DFT results

Experiment gives AlSb (F-43m) a smallest direct gap of 2.22 eV (single crystal, 300 K, p-type, electroreflectance). According to PBE, the (110) surface plane of zinc-blende aluminum antimonide (17.6 Å film) has a theoretical Eg (direct) of 1.284 eV.

Experiment gives Al2O3 (phase not stated) a mean surface energy of 0.905 J/m² (face). According to PET-MAD-S 1.6 (machine-learned potential), the (11-20) surface plane of aluminum oxide in R3m, rhombohedral (7.5 Å film) has a surface energy per unit area of 1.75 J m-2.

At the vdW-DF2 level, the (0001) surface plane of Fe3Ni2 in R-3m, rhombohedral (4.0 Å film) (remark: doubtful: it includes the strain energy of another functional's geometry) shows a surface energy per unit area of 1.87 J m-2.

According to PBE, In substituting for Si in SiGe11 in P3m1 (1 in 4) has a unit-cell edge length a of 4.057 Å, a c-axis length of 20.09 Å, an average of the 4 shortest interatomic distances from the doping site of 2.601 Å and an atomic volume change ΔΩ/Ω0 of 1.160 %.

At the LDA level, a neutral vacant selenium site in a sheet of ordered GeS0.5Se0.5 (32-atom cell) (remark: doubtful) shows an electron affinity χ of 3.86 eV.

At the PBEsol level, Na9Sb2P in Immm, orthorhombic shows an electron effective mass of 0.06 m₀.

According to PBE, a neutral In vacancy (next to 1 N) in In6NP5 in P2 (24-atom cell) (remark: doubtful) has a total spin moment per cell of 0.996 μ_B.

At the PET-OMat-S (machine-learned potential) level, the (0001) surface plane of Mn3Pt in P63/mmc, hexagonal (7.9 Å film) shows a surface energy per unit area of 2.18 J m-2.

At the PBEsol level, the (100) surface plane of t-zirconium dioxide (3.6 Å film) shows an ionization potential of 6.31 eV.

According to HSE06@PBE, the (100) surface plane of BaSeS3 in P21/m, monoclinic (21.7 Å film) has an ionization potential of 5.27 eV.

At the LDA level, the (0001) surface plane of beta-germanium nitride in P63/m, hexagonal (4.6 Å film) shows an ionization potential of 6.22 eV.

According to r2SCAN+D3(BJ), a substitutional sulfur impurity at the arsenic site (next to 3 Al and 1 Ga) in GaAlNAs in Pm, monoclinic (25% S) has a D(E) averaged from about 0.4 eV below to about 0.4 eV above EF of 0.136 states/eV per atom.